First-principles data

O_i near the a-Al2O3/a-In3GaZn2O8 interface, d = 2.6 Å into a-In3GaZn2O8 (interface 2), coordination 1 O + 1 Zn for charge +1 and 1 Ga + 1 In + 1 Zn for charge -2
functional: r2SCAN
remark: one site in one model; not converged with the cell's size; its depth differs with its charge; the same calculation in HSE06 missed its lab check
effective correlation energy U (negative for negative-U behavior), charge state 0: 0.41 eV